ScCrMn (Amm2)
functional: r2SCAN
D(E_F): 0.78 per eV per atom

BaLaAgTe2S (Cmcm)
functional: r²SCAN+rVV10
electric field gradient V_zz at S: 5.91 ×10²¹ V/m²
asymmetry parameter η of the S EFG tensor: 0.74
size of the S NMR quadrupolar coupling C_Q: 9.91 MHz
highest pure quadrupole resonance frequency of sulfur: 5.38 MHz

Na5Cr(PO4)2F2 (P-3)
functional: r²SCAN+U
valence-band effective DOS at room temperature: 1e+21 cm⁻³
E(VB) − E(VB−1) in the spin channel of the valence-band maximum: 0.00 eV
energy offset to the valence-band maximum of the other spin channel: 0.65 eV

ZrSc (C2/m, No. 12)
functional: r2SCAN
unscreened intraband plasma energy: 3.09 eV
smallest eigenvalue of the unscreened plasma frequency tensor: 2.70 eV
lowest volume plasmon energy E_p: 6.61 eV
solar absorptivity of the opaque material: 42 %
visible transmittance T_vis at a film thickness of 10 nm: 19 %
spectral width of the hyperbolic regime: 0.00 eV

NdNiGa (Pnma)
functional: r2SCAN
interband part of Im ε(ω) at a photon energy of 3 eV: 14
interband part of Im ε(ω) at a photon energy of 5 eV: 7.5

Y5Sc4Ir4 (I4/m)
functional: r2SCAN
N_4d(E_F) of Y in states/(eV·Y atom): 1.09
N_3d(E_F) of Sc in states/(eV·Sc atom): 1.11
N_5d(E_F) of Ir in states/(eV·Ir atom): 0.27

AgNaCsF6 (C2, No. 5)
functional: r²SCAN shifted to the HSE06 gap
zero-frequency electronic refractive index: 1.63
optical dielectric constant: 2.64
refractive index at a wavelength of 589 nm: 1.73
long-wavelength refractive-index anisotropy: 0.051
birefringence at a wavelength of 589 nm: 0.112
direct optical absorption onset E_onset at 1 μm⁻¹: 2.24 eV

Y3Au2Ge4 (C2/m)
functional: r2SCAN
N(E_F) including spin-orbit coupling: 0.38 per eV per atom

CuPbNaO4 (Imma, No. 74)
functional: r2SCAN
m*_DOS (electrons): 13 m₀
effective DOS N_c (T = 300 K): 1.2e+21 cm⁻³
energy offset of the second conduction band from the first: 0.00 eV
effective mass of a hole (m*_h): 1.5 m₀
m_h* (DOS): 3.6 m₀
valence-band effective DOS at room temperature: 1.7e+20 cm⁻³

Tl4TeSe2 (Cmcm, No. 63)
functional: r²SCAN+rVV10
barycentre of the filled part of the Te 5p band referenced to the Fermi energy: -2.41 eV
Se 4p orbital occupancy per atom: 4.5
barycentre of the filled part of the Se 4p band referenced to the Fermi energy: -2.49 eV

CoK2I4 (P21/m, No. 11)
functional: r²SCAN+U+rVV10
volume: 39.8 Å³/atom

Fr2ScInF6 (Fm-3m)
functional: r²SCAN shifted to the HSE06 gap
direct optical absorption onset E_onset at 10 μm⁻¹: 5.29 eV
direct absorption coefficient at 589 nm: 0.00 per μm
ideal solar cell efficiency for a 0.5 μm thick absorber with direct absorption only: 0.0 %

Fr2MnTe2S6 (P-3c1)
functional: r²SCAN+rVV10
mean Bader charge on francium atoms: 0.83 e
mean Bader charge on manganese atoms: 1.30 e
mean Bader charge on tellurium atoms: 1.12 e
mean Bader charge on sulfur atoms: -0.87 e

ScSeS (C2/m)
functional: r2SCAN
bulk modulus B: 39.3 GPa

PbGe2Cl6 (C2/c, No. 15)
functional: r²SCAN+rVV10
Cl 3p orbital occupancy per atom: 5.4
chlorine 3p band centre (filled states only, valence band top at zero): -2.24 eV

WRhPt3 (C2/c)
functional: r2SCAN
interband part of Im ε(ω) at a photon energy of 3 eV: 24
interband part of Im ε(ω) at a photon energy of 5 eV: 7.9